An O atom (neighbours Ga at 1.84 Å (which has 4 O), In at 2.12 Å (5 O), In at 2.21 Å (6 O); 2.47 Å from the defect) at an O vacancy (charge 0; the missing O was bonded to 2 In and 2 Ga; nearest metals Ga at 1.7 Å, Ga at 1.8 Å, In at 2.0 Å, In at 2.4 Å and In at 3.5 Å) in amorphous phase of In-Ga-Zn-O with 3:2:1 cation stoichiometry was studied in DFT (r2SCAN) (remark: not checked against measurements; a learned potential made the glass; includes a lasting rearrangement of the glass; with the core hole its sign may differ), where its initial-state O 1s binding energy relative to the average for oxygen in the defect-free film equals 0.50 eV and its initial-state O 1s core-level shift (CLS) from the same atom's binding energy in the pristine structure equals 1.04 eV.

Within G0W0@ωB97X-D3(BJ)//ωB97X-D3(BJ), gaseous AlCl(PH3) (name: chloro(phosphine)aluminium) is found to have an electron binding energy of occupied level 1, numbered downward from the highest with degenerate levels taken together of 8.5 eV.

Be_Al–Hf_Al in w-AlN (charge -1, spin 1/2, about C1 symmetry, nucleus: Al with 4 N at 1.87 to 1.90 Å, 5.41 Å from the atom with the most spin) was studied in DD-PBE0 on HSE06 geometries (remark: the isotropic part lacks core polarization), where its isotropic component of the aluminum-27 hyperfine interaction equals 20.1 MHz and its ²⁷Al anisotropic hyperfine constant b (A∥ = a + 2b) equals 0.95 MHz.

The reaction 1/2 H2(g) → H(surface) on H-covered Rh(100) at a coverage of 20.9 H atoms/nm², starting from the clean surface (in-plane supercell area: 1.15 nm2) was studied in r²SCAN+rVV10 (remark: this method missed its lab check; its electronic state is in doubt; r2SCAN+rVV10's magnetism here may be an artefact), where its mean differential reaction energy over the range from zero to this coverage equals -0.55 eV and its mean energy of reaction for raising the coverage from 13.9 per nm² to this value equals -0.42 eV.

(benzene)(1,3-cyclohexadiene)ruthenium adsorbed on bare Mo(110) (adsorbed as the whole molecule, 0.89 per square nanometre) was studied in r²SCAN+rVV10 (remark: partly dissociated, with a bond stretched by over 18%), where its E_def(surface) equals 0.42 eV and its interaction energy (E_int) of the distorted fragments, adsorbate and surface equals -12.84 eV.

The band of the symmetric C-H stretch of CH3 bonded to Mg and Si (one mode per cell) at the reacting site after the step SiMe3(NMe2) → SiMe3* + NMe2* on clean MgO(100) slab (slab model with a cell area of 1.4 nm²) was studied in rev-vdW-DF2 (remark: not checked against measurements; the product may have lower forms), where its out-of-plane IR intensity per cell equals 0.5 km/mol.

Within harmonic transition-state theory on rev-vdW-DF2, AlH(CH3)2Cl* + NiCl* → Al(CH3)2Cl* + NiHCl* on Ni2Al3(10-11) (Al termination) (remark: this method missed its lab check on barriers; no saddle was found on the path) is found to have a log₁₀(k1/s⁻¹), forward step, per site with θ = 1 for each adsorbed reactant, T = 200 °C of 9.2, a log₁₀(k1/s⁻¹), forward step, per site with θ = 1 for each adsorbed reactant, T = 300 °C of 9.9, a log₁₀(k1/s⁻¹), forward step, per site with θ = 1 for each adsorbed reactant, T = 400 °C of 10.4 and a 300 °C reverse rate constant per site at unit coverages, log10(k/s⁻¹) of 10.7.

Within PBEsol on HSE06 geometries, interstitial O next to interstitial O in HfO2 in Pca21 (charge -1, spin 1/2, about C1 symmetry, nucleus: O with 1 O at 2.01 Å and 3 Hf at 2.05 to 2.29 Å, part of the defect, 2.01 Å from the atom with the most spin) (remark: this charge is never the stable one; the electron may be partly the host's own) is found to have a ¹⁷O Fermi contact term of -64.1 MHz, an A_dip(¹⁷O) (A∥ = A_iso + 2A_dip) of -56.7 MHz, a ¹⁷O CQ of -5.61 MHz and a local spin population from Voronoi analysis of 0.354 electrons.

The point defect Cu_i in α-Al2O3 in R-3c (overall spin moment 2 μB when the defect charge is +3, 1 μB when it is +2) was studied in HISS (remark: such values missed their lab check), where its vertical emission energy for radiative electron capture at charge state +3 equals 6.95 eV and its vertical optical ionization energy, hole to the valence band, initial charge state +3 equals 2.50 eV.

A surface Zr atom (bonded to 4 O, and to Cl of the adsorbate; 0.5 Å below the adsorbate-free surface's top heavy atom) beside reacted MoO2Cl2 (split into ClMoO2 (on O and Zr) and Cl (on Zr)) on bare monoclinic ZrO2(001) (coverage 0.93 per nm²) was studied in HSE06 ΔSCF on r²SCAN+rVV10 geometries (remark: its lab check passed, but had no case like this; the surface is metastable, as it has a lower form; its calibration, in a metal, may not carry over; other products may be lower; less sure for a transition metal in a compound), where its binding energy Eb of the zirconium 3d5/2 level with respect to the vacuum level of the surface without adsorbates (calibrated to one measured line) equals 187.39 eV.

the product adduct in the gas-phase ligand-exchange reaction of HfH3Cl with SiH4 to give HfH4 and SiH3Cl (S = 0) was studied in ωB97X-D3(BJ), where its order of the additional hydrogen-silicon bond between the two reacting species from Mayer analysis equals 0.44 and its q_Hirshfeld (first reactant fragment) equals -0.02 e.

Within r²SCAN with half a core hole, an O atom (neighbours Ga at 1.83 Å (which has 4 O), Zn at 1.99 Å (4 O), Zn at 2.12 Å (4 O), Zn at 2.13 Å (5 O)) in a-Ga-Zn-O (cation ratio Ga:Zn = 1:2) (undefected host, quenched structure no. 2, broadening width 1 eV, energies corrected to reproduce the experimental peak in ZnO) (remark: such values missed their lab check; a learned potential made the glass) is found to have an O K-edge absorption onset at a cross section of 0.25 Mb of 532.08 eV, a spectral centroid Ec of the oxygen K-edge absorption in the range 528 to 548 eV of 539.03 eV, a position of the 1st of 3 absorption peaks at the O K edge of 534.1 eV, an O K-edge absorption peak energy (2nd of 3 peaks) of 537.6 eV and an E_peak (O K-edge absorption, peak 3 of 3) of 542.8 eV.